Simulation summary

Task: estimate the DFT-HSE06 result for Ag3SbO4 (space group P4122).
Answer: electron effective mass 0.35 m₀

Q: What does MS1 give for a sheet of NbSe2Br2 (space group C2/m) (2 layers)?
A: The electron effective mass is 2.40 m₀.

Q: What does DFT-r2SCAN give for orthorhombic Cs2PdS2 (space group #71) (remark: doubtful)?
A: The electron effective mass is 1.45 m₀.

Task: estimate the DFT-r2SCAN result for monoclinic AlGaGe2O7 (space group #9).
Answer: electron effective mass 0.36 m₀

Task: estimate the DFT-r2SCAN result for orthorhombic ordered KLi2Sb0.5As0.5 (space group #25).
Answer: electron effective mass 0.27 m₀

Task: estimate the rev-vdW-DF2 result for Pb4Sn4Te5Se3 (space group Cm).
Answer: electron effective mass 0.20 m₀

Q: What does GAM give for monoclinic RbLiZnO2 (space group #12)?
A: The electron effective mass is 0.35 m₀.

Task: estimate the r2SCAN+D3(BJ) result for a 2D sheet of triclinic CdAlCl4 (space group #2) (2 monolayers).
Answer: electron effective mass 1.01 m₀

Q: What does vdW-DF-C09 give for trigonal Pb2CdSe3 (space group #164)?
A: The electron effective mass is 0.22 m₀.

Task: estimate the DFT-PBEsol result for tetragonal FrAuI2Cl (space group #139).
Answer: electron effective mass 0.15 m₀

Task: estimate the DFT-r2SCAN result for CuTa2O6 (space group Imm2) (remark: doubtful).
Answer: electron effective mass 2.28 m₀

Q: What does DFT (LDA) give for tetragonal CsNaPo (space group #129)?
A: The electron effective mass is 0.16 m₀.